Calculated properties

HSE06 hybrid DFT gives tetragonal AuSiP₂ (#115) a density of states within about 0.2 eV of the Fermi level of 0.339 states/eV per atom and a mean Fermi velocity of 4.861 10⁵ m/s.
HISS gives Ca2InO3F (P4/nmm) a calculated smallest direct gap of 5.720 eV and a hole mass (harmonic mean over directions) of 0.742 m_e.
Stillinger-Weber (force field) predicts that triclinic Zn₆S₂TeSe₃ (#1) (+0.75% [001] uniaxial strain) has a volume of 23 Å³ per atom.
PBEsol+DMFT predicts that tetragonal FeRh₃Ga₂ (#123) has a largest lasting moment of a d shell in the paramagnet of 2.971 μB and a largest instantaneous moment of a d shell of 3.097 μB.